{"formula": "CuIn5Se4S4", "sg": "P-42m", "xc": "r2SCAN+rVV10", "rms displacement of S along c at 298 K [Å]": 0.112, "square root of the mean-square displacement (MSD) of S along an axis normal to c at 298 K [Å]": 0.127}
{"formula": "NiSeO4", "sg": "No. 63", "xc": "r2SCAN+U", "rms displacement of Ni along the a axis at 298 K [Å]": 0.077, "rms vibrational amplitude of Ni in the b direction at 298 K [Å]": 0.075, "rms displacement of Ni along c at 298 K [Å]": 0.073, "rms displacement of Se along the a axis at 298 K [Å]": 0.060, "rms vibrational amplitude of Se in the b direction at 298 K [Å]": 0.066, "rms displacement of Se along c at 298 K [Å]": 0.074}
{"formula": "orthorhombic PdGe", "xc": "r2SCAN", "rms displacement of Pd along the a axis at 298 K [Å]": 0.075, "rms vibrational amplitude of Pd in the b direction at 298 K [Å]": 0.089, "rms displacement of Pd along c at 298 K [Å]": 0.076, "rms displacement of Ge along the a axis at 298 K [Å]": 0.079, "rms vibrational amplitude of Ge in the b direction at 298 K [Å]": 0.079, "rms displacement of Ge along c at 298 K [Å]": 0.079}
{"formula": "LiClO4·3H2O", "sg": "No. 186", "xc": "r2SCAN+rVV10", "rms displacement of O along c at 298 K [Å]": 0.171, "square root of the mean-square displacement (MSD) of O along an axis normal to c at 298 K [Å]": 0.138}